DFT results

[r2SCAN+rVV10] a rearranged form of amorphous InGaZnO4 with OH, after replacing 3.4 OH per nm² by F, 1.16 nm² cell (remark: from a provisional projection; one patch of a glass that a learned potential made): back-bond strength as mean ICOHP before modification, In–O bonds that stay intact at surface In bonding to 2 added F = -3.18 eV, bond-averaged ICOHP for intact back bonds from surface In with 2 added F to neighboring O, after modification = -3.25 eV
[r²SCAN] Σ11 (113)[1-10] symmetric tilt grain boundary in rock-salt ZrN: radius of the largest sphere that contains no nucleus = 2.32 Å
[r²SCAN] carbon segregated at the Mo(110)∥TiN(001) coincidence interface, 1 solute per 0.84 nm², 12:10 surface unit cell match, twist angle 26.2°, TiN strain -1.9% and -4.1% (remark: this method missed its lab check; an idealized interface, with no sites tried inside the TiN; the fracture surfaces are metastable): free-surface minus interface segregation energy per solute atom (Rice-Wang, negative = embrittling), with the solute on the TiN fracture surface = 3.51 eV, ΔW_sep/A, solute on the TiN fracture surface = 0.67 J/m2
[r²SCAN] a-In-Zn-O (cation ratio In:Zn = 1:3), Zn atom (bonded to 4 O; 1.68 Å from the defect) at an O vacancy (charge +2; the missing O was bonded to 3 In and 1 Zn; nearest metals Zn at 1.7 Å, In at 2.6 Å, In at 2.7 Å, In at 2.8 Å and Zn at 3.2 Å) (remark: not checked against measurements; a learned potential made the glass; includes a lasting rearrangement of the glass; without the cell's charged background, about 0.2 eV higher per unit of positive charge; with the core hole its sign may differ): initial-state Zn 1s core-level binding energy shift relative to the Zn average in the defect-free film = 0.00 eV, initial-state chemical shift of the Zn 1s XPS binding energy from the same atom's defect-free value = 0.22 eV
[r2SCAN+rVV10] amorphous SiOCN with 11 at.% H (Si40O40N18C10H14 model), one Cl2 molecule, at one cell's bottleneck, in a ring of 8 Si, 1 C, 2 N and 5 O atoms, centred 2.14 Å from the nearest atom of the undisturbed glass, closest contact Cl to H 2.41 Å, at the transition state (remark: the glass is a bond-switching model; for the intact gas, which may also react with the glass): highest harmonic frequency of the guest (host atoms fixed) = 540 1/cm, ω_harm of the guest (2nd highest mode, fixed host) = 200 1/cm, 3rd highest harmonic frequency from the guest-only partial Hessian = 170 1/cm, 4th highest harmonic vibrational wavenumber of the guest in the rigid glass = 160 1/cm, 5th highest harmonic vibrational wavenumber of the guest in the rigid glass = 140 1/cm
[r2SCAN+rVV10//rev-vdW-DF2] CH2CNH adsorbed on Si-terminated IrSi(011) (axes b < a < c) (remark: the same calculation in rev-vdW-DF2 missed its lab check on binding energies): G_ads (harmonic), 10 Pa, 200 °C = -1.48 eV, G_ads (harmonic), 10 Pa, 300 °C = -1.18 eV, G_ads (harmonic), 10 Pa, 400 °C = -0.89 eV
[r²SCAN] Ag at the coincidence interface of Cu(111) with β-Si3N4(0001), one solute atom per 0.50 nm², matched at 9:1 surface cells, rotated by 0°, Si3N4 strained by -0.3% and -0.3% (remark: not checked against measurements; an idealized interface, with no sites tried inside the Si3N4; may not be fully relaxed; the conductor would break within itself first; the fracture surfaces are metastable): free-surface segregation energy of a solute from a substitutional site in bulk Cu to the Cu fracture surface (negative if bound) = -0.78 eV
[scalar-relativistic LDA] isolated neutral Mg–In diatomic system, most stable electronic state found, E = 0 for the dissociated atoms (remark: not checked against measurements): V(r = 1.1 Å) = 64.89 eV, V(r = 1.2 Å) = 42.55 eV, V(r = 1.3 Å) = 28.65 eV, V(r = 1.4 Å) = 19.75 eV, V(r = 1.5 Å) = 13.85 eV, V(r = 1.6 Å) = 9.826 eV